DFT results

When Sr3Mn2N4 (strontium manganese nitride) (Pnna, no. 52) is calculated with r²SCAN shifted to the HSE06 gap, the static index of refraction (electronic only) is 2.88, the electronic contribution to the dielectric constant is 8.30, the index of refraction n for 589 nm light is 2.90, the birefringence Δn at long wavelengths is 0.529, the birefringence at 589 nm is 0.582 and the lowest photon energy with direct absorption coefficient α_dir ≥ 1 μm⁻¹ is 1.47 eV.
When PbSmInBr6 (P-31c) is calculated with r²SCAN+rVV10 shifted to the HSE06 gap, the static index of refraction (electronic only) is 2.05, the electronic contribution to the dielectric constant is 4.21, the index of refraction n for 589 nm light is 2.15, the birefringence Δn at long wavelengths is 0.043, the birefringence at 589 nm is 0.048 and the Abbe no. is 14.
When RbBaTaS4 (rubidium barium tantalum sulfide) (Pnma, no. 62) is calculated with r²SCAN+rVV10 shifted to the HSE06 gap, the static index of refraction (electronic only) is 2.20, the electronic contribution to the dielectric constant is 4.84, the index of refraction n for 589 nm light is 2.32, the birefringence Δn at long wavelengths is 0.022, the birefringence at 589 nm is 0.041 and the Abbe no. is 13.
When Rb3PbSn2Cl9 (rubidium lead tin chloride) (P-3m1, no. 164) is calculated with r²SCAN+rVV10 shifted to the HSE06 gap, the static index of refraction (electronic only) is 2.07, the electronic contribution to the dielectric constant is 4.28, the index of refraction n for 589 nm light is 2.33, the birefringence Δn at long wavelengths is 0.015, the birefringence at 589 nm is 0.048 and the lowest photon energy with direct absorption coefficient α_dir ≥ 1 μm⁻¹ is 1.71 eV.
When the K-Al-Bi compound K3AlBi2 (Ibam, no. 72) is calculated with r²SCAN+rVV10 shifted to the HSE06 gap, the static index of refraction (electronic only) is 2.90, the electronic contribution to the dielectric constant is 8.41, the index of refraction n for 589 nm light is 3.27, the birefringence Δn at long wavelengths is 0.213, the birefringence at 589 nm is 0.660 and the lowest photon energy with direct absorption coefficient α_dir ≥ 1 μm⁻¹ is 1.09 eV.
When Na5LaW4O16 (sodium lanthanum tungsten oxide) (I41/a, no. 88) is calculated with r²SCAN shifted to the HSE06 gap, the static index of refraction (electronic only) is 1.82, the electronic contribution to the dielectric constant is 3.30, the index of refraction n for 589 nm light is 1.85, the birefringence Δn at long wavelengths is 0.004, the birefringence at 589 nm is 0.004 and the Abbe no. is 39.
We ran r²SCAN+rVV10 shifted to the HSE06 gap on C8H4ClNO2 (Pna21, no. 33) and found that its static index of refraction (electronic only) is 1.89, its electronic contribution to the dielectric constant is 3.59, its index of refraction n for 589 nm light is 1.99, its birefringence Δn at long wavelengths is 0.094, its birefringence at 589 nm is 0.113 and its lowest photon energy with direct absorption coefficient α_dir ≥ 1 μm⁻¹ is 2.64 eV.
We ran r²SCAN+U shifted to the HSE06 gap on Rb3Ce(AsO4)2 (P-3m1, no. 164) and found that its static index of refraction (electronic only) is 1.66, its electronic contribution to the dielectric constant is 2.74, its index of refraction n for 589 nm light is 1.67, its birefringence Δn at long wavelengths is 0.017, its birefringence at 589 nm is 0.017 and its Abbe no. is 57.
We ran r²SCAN+rVV10 shifted to the HSE06 gap on SrPb3Br8 (strontium lead bromide) (R-3m, no. 166) and found that its static index of refraction (electronic only) is 2.07, its electronic contribution to the dielectric constant is 4.30, its index of refraction n for 589 nm light is 2.16, its birefringence Δn at long wavelengths is 0.088, its birefringence at 589 nm is 0.099 and its Abbe no. is 17.
We ran r²SCAN+rVV10 shifted to the HSE06 gap on CsTl2Zn2Cl7 (R32) and found that its static index of refraction (electronic only) is 1.74, its electronic contribution to the dielectric constant is 3.04, its index of refraction n for 589 nm light is 1.78, its birefringence Δn at long wavelengths is 0.012, its birefringence at 589 nm is 0.011 and its Abbe no. is 27.
We ran r²SCAN shifted to the HSE06 gap on Y3TiO5(OH)3 (P21/m, no. 11) and found that its static index of refraction (electronic only) is 1.88, its electronic contribution to the dielectric constant is 3.55, its index of refraction n for 589 nm light is 1.91, its birefringence Δn at long wavelengths is 0.016, its birefringence at 589 nm is 0.016 and its Abbe no. is 46.
We ran r²SCAN+rVV10 shifted to the HSE06 gap on C10H10CdCl2N2S2 (C2/c, no. 15) and found that its static index of refraction (electronic only) is 1.89, its electronic contribution to the dielectric constant is 3.57, its index of refraction n for 589 nm light is 1.97, its birefringence Δn at long wavelengths is 0.395, its birefringence at 589 nm is 0.484 and its Abbe no. is 13.